Task: estimate the result of a mean-field microkinetic model on RPBE//rev-vdW-DF2 (worse than guessing on published processes) for thermal ALD of CoAl on Al/Co-terminated CoAl(110) from Co(iPr-dad)2, then Al(C2H5)3 (doses: 10 Pa for 2 s then 100 Pa for 10 s, with 5 s purges, iPr-dad: 1,4-diisopropyl-1,4-diazabutadiene) (remark: this model missed its lab check; the model has no sink for the precursor's carbon, so any that stays limits growth; no growth of CoAl, with solid C favoured; that may be false, as this functional puts deposition too far uphill).
Answer: net areal density of Al atoms added per cycle at 300 °C 0.00 atoms/nm²

Q: What does a mean-field microkinetic model on rev-vdW-DF2 (worse than guessing on published processes) give for thermal ALD of CuAl on Al/Cu-terminated η2-CuAl(001) (axes b < c < a) from Cu(hfac)(cod), then Al(CH3)3, then H2 (doses: 10 Pa for 2 s then 100 Pa for 10 s then 100 Pa for 10 s, with 5 s purges, cod: 1,5-cyclooctadiene, hfac: hexafluoroacetylacetonate) (remark: this model missed its lab check; the precursor already loosens a ligand as it lands; the model has no sink for the precursor's carbon, so any that stays limits growth; saturation is unsure, as dense layers rebuild the surface; the cycles deposit an excess of the co-reactant's metal, with solid Al2O3 favoured; the co-reactant alone keeps depositing its own metal)?
A: The net areal density of Al atoms added per cycle at 400 °C is 3.6 atoms/nm² and the net areal density of Cu atoms added per cycle at 400 °C is 0.00 atoms/nm².

Q: What does a mean-field microkinetic model on RPBE//rev-vdW-DF2 (worse than guessing on published processes) give for thermal ALD of CuAl2 on Al/Cu-terminated θ-CuAl2(101) from [Cu(Me-amd)]2, then AlCl3, then H2 (doses: 10 Pa for 2 s then 100 Pa for 10 s then 100 Pa for 10 s, with 5 s purges, Me-amd: N,N'-dimethylacetamidinate) (remark: this model missed its lab check; growth from the precursor alone may be false; the precursor already loosens a ligand as it lands; the model has no sink for the precursor's carbon, so any that stays limits growth; saturation is unsure, as dense layers rebuild the surface; no growth of CuAl2, with solid C favoured; that may be false, as this functional puts deposition too far uphill)?
A: The net areal density of Al atoms added per cycle at 100 °C is 0.00 atoms/nm² and the net areal density of Cu atoms added per cycle at 100 °C is 0.00 atoms/nm².

Task: estimate the result of a mean-field microkinetic model on RPBE//rev-vdW-DF2 (worse than guessing on published processes) for thermal ABC-type ALD of NiAl (A = Ni(CH2CHCH2)2, B = Al(CH3)3, C = H2) on Al-terminated NiAl(100) (doses: 10 Pa for 2 s then 100 Pa for 10 s then 100 Pa for 10 s, with 5 s purges) (remark: this model missed its lab check; growth from the precursor alone may be false; the model has no sink for the precursor's carbon, so any that stays limits growth; no growth of NiAl; that may be false, as this functional puts deposition too far uphill).
Answer: net areal density of Al atoms added per cycle at 100 °C 0.00 atoms/nm² and net areal density of Ni atoms added per cycle at 100 °C 0.00 atoms/nm²